Q: What does optB88-vdW//rev-vdW-DF2 give for the decomposition of CH3CH2CH2CH2* to CH3CH2CH2CH* and H* on the Sc/Si-terminated (010) surface of ScSi indexed with c < a < b (remark: the same calculation in rev-vdW-DF2 missed its lab check)?
A: The reaction barrier measured from the adsorbed reactant is 1.68 eV.

Task: estimate the r2SCAN with half a core hole result for an O atom (neighbours Ga at 1.91 Å (which has 5 O), In at 2.10 Å (6 O), In at 2.18 Å (6 O), In at 2.20 Å (6 O)) in In-Ga-Zn oxide (amorphous, 3:2:1 metal atomic ratio) (pristine, quenched model 5, 1 eV broadening, energies calibrated against the measured ZnO peak) (remark: not checked against measurements; a learned potential made the glass).
Answer: O K-edge absorption intensity at the top of peak 1 of 3 (as a cross section) 1.04 Mb, cross section at the 2nd of 3 maxima in the O K-edge NEXAFS 0.98 Mb and O K-edge absorption cross section at the 3rd of 3 peaks 0.92 Mb

Task: estimate the PBEsol on r2SCAN+rVV10 geometries result for a freestanding ZrO2 membrane with (-111) faces and 6 cation layers, derived from the monoclinic P21/c polymorph (with 2 H2O taken up on each face, doped with 2 N for O and 1 O vacancy per 44 Å² cell, dopants in the outermost cation layer) (remark: the same calculation in r2SCAN+rVV10 missed its lab check).
Answer: segregation energy (mid-slab reference, negative values favourable) -1.787 eV per N

Task: estimate the PBE0-D3(BJ)//ωB97X-D3(BJ) result for the bimolecular gas-phase exchange SiBr(CH3)3 + Al(CH3)3 → Si(CH3)4 + Al(CH3)2Br (remark: not checked against measurements).
Answer: ΔH‡ (298 K, singlet path, vs. separated reactants) 83.4 kJ mol⁻¹

Q: What does optB88-vdW//rev-vdW-DF2 give for the dissociation of Ti(CH3)Cl3* into Ti(CH2)Cl3* and H* on the Si-terminated C54 TiSi2(111) surface precovered with 5.9 I atoms/nm² (surface cell area 1.36 nm²) (remark: the same calculation in rev-vdW-DF2 missed its lab check on clean surfaces' barriers; the layer has a lower arrangement that the search missed; the surface itself rearranges)?
A: The apparent activation energy relative to the gas-phase reactant is 1.31 eV.

Task: estimate the transition-state theory on r2SCAN+rVV10 result for the etch step (*NH)SiF2(CH3) + HF(g) → *NH2 + SiF3(CH3)(g) (HF breaking the last Si-N back bond) on hydroxylated α-cristobalite SiO2(101) (4.9 OH/nm², single silanols) (1.63 nm² surface cell) (remark: this method missed its lab check on barriers).
Answer: log10 of the reaction rate per free site in s⁻¹ from the gas phase at 1 Torr and 25 °C 0.9, log10 of the reaction rate per free site in s⁻¹ from the gas phase at 1 Torr and 250 °C 1.3, log10 of the reaction rate per free site in s⁻¹ from the gas phase at 1 Torr and 600 °C 1.5, log10 of the rate constant in s⁻¹ for passage from the adsorbed state through the TS at 25 °C 3.3, log10 of the rate constant in s⁻¹ for passage from the adsorbed state through the TS at 250 °C 7.0 and log10 of the rate constant in s⁻¹ for passage from the adsorbed state through the TS at 600 °C 9.0

Q: What does r2SCAN meta-GGA give for an In atom (bonded to 5 O; 2.78 Å from the defect) at interstitial H (charge -1; as H on metal; nearest metals Ga at 1.7 Å, In at 2.2 Å, In at 2.8 Å, Ga at 2.9 Å and Ga at 3.1 Å) in a-In-Ga-O (cation ratio In:Ga = 2:1) (remark: such values missed their lab check, which had only other elements; a learned potential made the glass; the structure isn't a minimum in HSE06; usually not the lowest form at this charge; the sign means little, as η is near 1)?
A: The ¹¹⁵In nuclear quadrupole coupling constant (C_Q) is 234 MHz and the asymmetry ηQ of the quadrupole coupling tensor is 0.98.

Q: What does r2SCAN+rVV10 give for a parallel bilayer of CdI2-type CaBr2 midway between AbC AbC and AbC BcA stacking (sites lettered from the bottom, anions in capitals) (remark: not checked against measurements)?
A: The relative energy with respect to AbC AbC stacking is 13.60 meV per unit cell and the interlayer gap Δz between the interfacial atomic planes is 3.307 Å.

Q: What does ωB97X-D3(BJ) give for gaseous S(NEt2)2 (name: bis(diethylamido)sulfur)?
A: The net atomic charge of sulfur in the Hirshfeld scheme is 0.09 e, the least positive Hirshfeld charge on one diethylamido ligand is -0.05 e and the most positive Hirshfeld charge on one diethylamido ligand is -0.03 e.

Task: estimate the DFT (PBEsol) result for t-Hf0.5Zr0.5O2 (space group P42/nmc) with 3.12% of the anion sites occupied by Se (no applied stress, one SQS realization with cell contents Hf16Zr16O62Se2) (remark: the same calculation in r2SCAN+rVV10 missed its lab check; the tetragonal cell is distorted, and is tetragonal only on average).
Answer: energy difference from the polar Pca2_1 phase, E − E(Pca2_1) 26.7 meV per formula unit

Task: estimate the RPBE result for a regular Si-O bond near the interface of amorphous SiO2 on β-Ga2O3(-201) (1.7 Å into the amorphous SiO2 from interface 1, total charge 0, reaction: Si-O + H2 → Si-H + H-O) (remark: one path at one site in one model; the bonds that change differ from those named; an end point may not be fully relaxed; not checked against measurements).
Answer: ΔEFS vs. neutral site + H2(g) 0.72 eV

Q: What does r2SCAN+rVV10 give for a freestanding HfO2 membrane with (111) faces and 6 cation layers, derived from the monoclinic P21/c polymorph (bare, defects per 49 Å²: 2 Al on Hf and 1 V_O, dopant position: cation layer 1 (surface)) (remark: not checked against measurements)?
A: The reaction energy for Al doping from corundum with monoclinic HfO2 as the by-product is 0.637 eV per Al and the Δ(E_vac,near − E_vac,far) on doping (faces near to and far from the dopants) is 0.25 eV.

Q: What does B3LYP-D4/C-PCM with no outer waters give for [Hf(C4H3O6)(H2O)5]+ in water (dodecahedral, singlet, ligand bound by 1 alcohol O and 2 carboxyl O, protonated at alcohol O; ligand, in any protonation state: L-tartrate)?
A: The length of the Hf–O bond to the ligand's alcohol group is 2.021 Å, the minimum Hf–O_carboxyl bond distance is 2.159 Å, the longest bond distance between Hf and a carboxyl O of the ligand is 2.187 Å, the shortest Hf–O(aqua) bond length is 2.268 Å and the longest Hf–water bond distance is 2.343 Å.

Task: estimate the rev-vdW-DF2 result for the band of the Al-O stretch of OH bonded to Al (2 modes per cell) at the reacting site after the step O-H* + HfCl4 → O-HfCl3* + HCl on AlN(10-10) slab with a single H adsorbed on every top-layer N and a single OH on every top-layer Al (cell area 0.9 nm²) (remark: not checked against measurements; the product may have lower forms).
Answer: IIR per cell (E ⊥ surface) 14 km/mol

Q: What does HSE06 hybrid DFT give for Hf migration by the interstitial mechanism in rutile SnO2 (space group P42/mnm) (path: the lowest for long-range travel along one line, charge +4) (remark: not checked against measurements)?
A: The diffusion barrier is 1.17 eV, the migration volume (positive if pressure raises the barrier) is 2.2 Å3, the strain derivative of the migration barrier for biaxial strain in the (001) plane (tensile positive) is -156 meV/% and the dE_m/dε (uniaxial stress ∥ [100], tensile ε > 0) is -33 meV/%.

Q: What does HSE06 on r2SCAN+rVV10 geometries give for antipolar orthorhombic (Pbca) HfO2 with Be on 3.12% of the cation sites and compensating vacancies on 1.56% of the O sites (clamped to the polar phase's (111) plane at +2% biaxial strain, in its own lowest orientation, one quasi-random Hf31BeO63 cell) (remark: not checked against measurements)?
A: The top of the occupied states relative to that of the polar orthorhombic Pca2_1 film, anion-aligned is 0.00 eV and the conduction band minimum relative to that of the polar Pca21 film (aligned at the anions) is -0.31 eV.